Bi-doped In₂O₃ (Ia-3, 9.5×10²⁰ cm⁻³, 3.12% of In sites substituted), neutral dopants periodically arranged on sites of symmetry -3 with 6-fold oxygen coordination, undoped lattice constants from r2SCAN, SOC omitted | LAK on r2SCAN geometries (remark: not checked against measurements; another form is close in energy, and other methods may prefer it) | shift on doping of the lowest level into which the valence band edge splits -0.044 eV | spectral weight of the lowest level into which the valence band edge splits 48 % | shift on doping of the second-lowest level into which the valence band edge splits -0.003 eV | spectral weight of the second-lowest level into which the valence band edge splits 49 %
S-doped In₂O₃ (Ia-3, 9.5×10²⁰ cm⁻³, 2.08% of O sites substituted), regularly spaced neutral dopants, constrained to the pristine r2SCAN cell, no SO coupling | TASK on r2SCAN geometries (remark: not checked against measurements) | shift on doping of the lowest level into which the valence band edge splits -0.085 eV | spectral weight of the lowest level into which the valence band edge splits 18 % | shift on doping of the second-lowest level into which the valence band edge splits 0.003 eV | spectral weight of the second-lowest level into which the valence band edge splits 69 %